Simulation summary

Task: estimate the HSE06+SOC result for p-type transport in S3 Se1 Zr2 in Pmn2_1.
Answer: Seebeck coefficient at 900 K (doping 1e+18 per cm³) 680 μV/K, Seebeck coefficient at 900 K (doping 1e+19 per cm³) 484 μV/K, Seebeck coefficient at 900 K (doping 1e+20 per cm³) 291 μV/K and Seebeck coefficient at 900 K (doping 1e+21 per cm³) 120 μV/K